Simulation summary

Compound, Symmetry, Case, Theory, Remark, Result
monoclinic HfO2, P21/c, "Si on Hf's site, net spin 1 μB at charge -1 and 0 μB at charge -2", HISS, -, mass-weighted displacement ΔQ between the charge states (-1/-2) 1.98 amu^½ Å; largest displacement of an atom between the charge states (-1/-2) 0.13 Å
4H-CSi, -, "point defect Ag_i, net magnetization 1 μB (q = 0), 0 μB (q = -1), metastable geometry for q = 0", r2SCAN, one charge is never the lowest (negative U), mass-weighted displacement ΔQ between the charge states (0/-1) 1.01 amu^½ Å; largest displacement of an atom between the charge states (0/-1) 0.09 Å
Si, -, "Ga_Si–V_Si pair, spin magnetic moments of 1 and 2 μB in charge states 0 and -1, respectively", HSE06, the spin is unsure, mass-weighted displacement ΔQ between the charge states (0/-1) 3.27 amu^½ Å; largest displacement of an atom between the charge states (0/-1) 0.22 Å
C, #227, "point defect V_C, net magnetization 0 μB (q = 0), 1 μB (q = -1), metastable geometry for q = -1", r2SCAN, the spin is unsure; may be a broken-symmetry spin state, mass-weighted displacement ΔQ between the charge states (0/-1) 0.36 amu^½ Å; largest displacement of an atom between the charge states (0/-1) 0.04 Å
GaN, -, "point defect Ir_Ga, spin magnetic moments of 2 and 3 μB in charge states 0 and -1, respectively", HSE06, -, mass-weighted displacement ΔQ between the charge states (0/-1) 2.50 amu^½ Å; largest displacement of an atom between the charge states (0/-1) 0.23 Å
beta-N4Si3, -, "point defect Fe_i, spin magnetic moments of 2 and 1 μB in charge states -2 and -3, respectively", DD-r2SCAN, the same atoms are lower as another defect; may be a broken-symmetry spin state, mass-weighted displacement ΔQ between the charge states (-2/-3) 2.68 amu^½ Å; largest displacement of an atom between the charge states (-2/-3) 0.26 Å
GaP, -, "point defect O_P, spin magnetic moments of 0 and 1 μB in charge states +1 and 0, respectively", DD-r2SCAN, this level is far from its measurements, mass-weighted displacement ΔQ between the charge states (+1/0) 3.60 amu^½ Å; largest displacement of an atom between the charge states (+1/0) 0.40 Å
α-quartz SiO2, P3221, "B on Si's site next to interstitial H, net spin 1 μB at charge +1 and 0 μB at charge 0", HISS, -, mass-weighted displacement ΔQ between the charge states (+1/0) 4.71 amu^½ Å; largest displacement of an atom between the charge states (+1/0) 0.67 Å
GaInO4Zn, #10, "point defect Li_Zn, ordered cation arrangement, net magnetization 1 μB (q = 0), 0 μB (q = -1)", DD-r2SCAN, -, mass-weighted displacement ΔQ between the charge states (0/-1) 4.27 amu^½ Å; largest displacement of an atom between the charge states (0/-1) 0.33 Å
AlN, -, "point defect Si_N, spin magnetic moments of 3 and 2 μB in charge states +2 and +1, respectively", DD-r2SCAN, the spin is unsure, mass-weighted displacement ΔQ between the charge states (+2/+1) 1.51 amu^½ Å; largest displacement of an atom between the charge states (+2/+1) 0.15 Å
m-O2Zr, -, "point defect Hg_Zr, net magnetization 0 μB (q = 0), 1 μB (q = -1), metastable geometry for q = 0", DD-r2SCAN, one charge is never the lowest (negative U), mass-weighted displacement ΔQ between the charge states (0/-1) 3.79 amu^½ Å; largest displacement of an atom between the charge states (0/-1) 0.29 Å
N vacancy near the interface of Si3N4 deposited on the polar faces of GaN, -, "interface 2, GaN (000-1) (N face)/amorphous Si3N4, d = 4.0 Å into the Si3N4, site bonded to 3 Si atoms", HSE06, one site in one model; a metastable level; not converged with the cell's size; this method missed its lab check; includes rebonding, mass-weighted displacement ΔQ between the charge states (+3/+2) 10.5 amu^½ Å
regular Si-Si bond near the interface of SiO2 on Si(001) under 1.5% biaxial tension, -, "Δz = 1.5 Å into Si from interface 1, bonded to 1 O, 3 Si", HSE06, one site in one model; one charge is only metastable; this method missed its lab check; includes rebonding, mass-weighted displacement ΔQ between the charge states (+2/0) 6.8 amu^½ Å